{"formula": "InGeAsS", "sg": "P3m1", "xc": "r2SCAN+rVV10", "5s orbital population per In atom (occupied states)": 1.0, "mean energy of the filled indium 5s states measured from the valence band edge [eV]": -6.56, "5p orbital population per In atom (occupied states)": 1.6, "4s orbital population per Ge atom (occupied states)": 1.3, "mean energy of the filled germanium 4s states measured from the valence band edge [eV]": -9.12, "4p orbital population per Ge atom (occupied states)": 2.6}
{"formula": "Ga2GeSe6", "sg": "C2/c", "xc": "hybrid DFT (HSE06)", "calculated min. direct gap [eV]": 2.40, "calculated SOC-corrected band gap [eV]": 2.34}
{"formula": "Sr3CoNbO7", "sg": "Cm", "xc": "r2SCAN+U", "magnetic moment [μB/atom]": 0.00}
{"formula": "GdTi2O5", "sg": "Pbam", "xc": "r2SCAN+U", "me*[010] [mₑ]": 1.9, "me* along c [mₑ]": 3.4, "me* along a [mₑ]": 5.2}